{"compound": "clean Ru(0001)", "system": "surface Ru atom (bonded to 9 Ru, and to In of the adsorbate; level with the adsorbate-free surface's top heavy atom; one of 3 alike) beside reacted InCl3 (split into ClIn (on Ru) and 2 × Cl (on Ru)), coverage 0.99 per nm²", "method": "r2SCAN on r2SCAN+rVV10 geometries", "remark": "other products may be lower", "Bader charge on Ru in the ground state [e]": -0.16, "Bader charge of Ru with the core hole (hole charge included) [e]": -0.43, "peak-to-peak variation of the initial-state ruthenium 3d5/2 shift among like atoms [eV]": 0.07}
{"compound": "gas-phase dissociative electron attachment e⁻ + SiMe2(CF3) → SiMe2⁻ + CF3", "method": "ωB97M-V//ωB97X-D3(BJ)", "remark": "not checked against measurements", "0 K thermochemical threshold energy [eV]": 2.32}